{"formula": "CaAgSb", "sg": "P63mc, #186", "xc": "MGGAC", "average electron effective mass [mₑ]": 0.36}
{"formula": "Ag2GaBS4", "sg": "I-4, #82", "xc": "mBEEF", "average electron effective mass [mₑ]": 0.23}
{"formula": "Cs2TaSI5", "sg": "I4mm, #107", "xc": "optB88-vdW", "remark": "doubtful", "average electron effective mass [mₑ]": 0.90}
{"formula": "Mg2Ge2AsP3", "sg": "C2, #5", "xc": "GGA-PBEsol", "remark": "doubtful", "average electron effective mass [mₑ]": 0.35}
{"formula": "In2Sc3N5", "sg": "R3m, #160", "xc": "GGA-PBEsol", "average electron effective mass [mₑ]": 0.24}
{"formula": "zinc metasilicate", "sg": "P-1, #2", "xc": "HSE", "average electron effective mass [mₑ]": 0.44}
{"formula": "SnSiSe3", "sg": "P21/c, #14", "xc": "rVV10", "average electron effective mass [mₑ]": 0.44}
{"formula": "half-Heusler TiIrSb", "sg": "F-43m, #216", "xc": "r²SCAN", "average electron effective mass [mₑ]": 0.66}
{"formula": "Ga3VO7", "sg": "R3m, #160", "xc": "mTASK", "remark": "doubtful", "average electron effective mass [mₑ]": 5.75}
{"formula": "Be4IrGa", "sg": "F-43m, #216", "xc": "DFT-LDA", "remark": "doubtful", "average electron effective mass [mₑ]": 0.43}
{"formula": "YSc2Al2N5", "sg": "I4/mmm, #139", "xc": "r²SCAN", "average electron effective mass [mₑ]": 0.30}
{"formula": "SnZn3Se3Te", "sg": "P3m1, #156", "xc": "GGA-PBEsol", "average electron effective mass [mₑ]": 0.71}
{"formula": "B4P2AsSb", "sg": "Amm2", "xc": "GGA-PBEsol", "remark": "doubtful", "average electron effective mass [mₑ]": 0.32}
{"formula": "PbGe3O8", "sg": "R-3, #148", "xc": "GGA-PBEsol", "average electron effective mass [mₑ]": 0.13}
{"formula": "Sr4ZnCdBi4", "sg": "Cm, #8", "xc": "HISS", "average electron effective mass [mₑ]": 0.06}
{"formula": "IrSF", "sg": "P3m1, #156", "xc": "SCAN", "remark": "doubtful", "average electron effective mass [mₑ]": 3.07}
{"formula": "MgAg2GeO4", "sg": "I-4, #82", "xc": "GGA-PBEsol", "remark": "doubtful: the gap is so narrow that the bands may be inverted", "average electron effective mass [mₑ]": 0.23}
{"formula": "KNa2InCl6", "sg": "R-3, #148", "xc": "MGGAC", "average electron effective mass [mₑ]": 0.95}
{"formula": "Ca4AsPO", "sg": "I4mm, #107", "xc": "vdW-DF", "average electron effective mass [mₑ]": 0.31}
{"formula": "InSi2HS", "sg": "P3m1, #156", "xc": "rev-vdW-DF2", "average electron effective mass [mₑ]": 0.25}
{"formula": "Mg2VI6", "sg": "P-31m, #162", "xc": "vdW-DF2", "remark": "doubtful", "average electron effective mass [mₑ]": 1.92}
{"formula": "LuTaN2O", "sg": "Ima2, #46", "xc": "r²SCAN", "average electron effective mass [mₑ]": 0.46}
{"formula": "Li2AgPS4", "sg": "I-42m", "xc": "HSE", "average electron effective mass [mₑ]": 0.65}
{"formula": "K2Al2Po3Te", "sg": "Fmm2, #42", "xc": "MS1", "average electron effective mass [mₑ]": 0.34}